First-principles data

HfNbSn$_2$S$_4$Se$_4$ [P-1, No. 2] by HSE06+D3(BJ) (remark: doubtful: the cell and its end members may not have kept one structure) -> ΔH$_{mix}$ relative to HfSnS$_2$Se$_2$ (C2/m) and NbSnS$_2$Se$_2$ (C2/m) 4.941 meV per atom